{"formula": "zinc-blende AlAs", "sg": "#216", "case": "H interstitial next to a Si atom occupying an Al lattice site (H_i–Si_Al), defect charge 0, point group C3v", "xc": "RPBE at r²SCAN's lattice", "d(H–Si) at the defect (64-atom host supercell, 1 k-point) [Å]": 1.561}